orthorhombic SnCuO2 (Imma, no. 74) by HSE06+D3 (remark: not the ground state) => calculated band gap 1.48 eV
trigonal AgLiKF6 (P-31c, no. 163) by DFT (r2SCAN) => calculated band gap 0.00 eV
monoclinic C5H4N2O2 (P2_1/m, no. 11), at 2 gigapascals by MS0 => calculated band gap 3.34 eV
Mg5Hg3 (Cmmm) by DFT (LDA) => calculated band gap 0.00 eV; vs lab value: Mg5Hg3 (hP16 (Mn5Si3 type), P63/mcm): band gap 0 eV (a metal, no gap)
rhombohedral Bi6O8Se (R-3, no. 148), fixed Bi6O8S cell by LAK => calculated band gap 2.35 eV
trigonal SnHf2S4Te2 (P3m1, no. 156) by HSE06+D3(BJ) => calculated band gap 0.00 eV
tetragonal CoRh8 (I4/mmm, no. 139), at 2 gigapascals by DFT-PBEsol => calculated band gap 0.00 eV
tetragonal CdZnSr4Si4O2S12 (P-4, no. 81), [100] axis strained uniaxially by +2% by hybrid DFT (HSE06) => calculated band gap 4.29 eV
V7Rh (I4/mmm) by LDA (VWN) => calculated band gap 0.00 eV
tetragonal Au4Ti (I4/m, no. 87), (001)-plane biaxial strain: -2% by DFT (r2SCAN) => calculated band gap 0.00 eV
trigonal VWHfTe6 (P3m1, no. 156) by rev-vdW-DF2 => calculated band gap 0.00 eV
hexagonal In2BiScO6 (P-6m2, no. 187), fixed YBiIn2O6 cell by DFT-PBEsol => calculated band gap 1.15 eV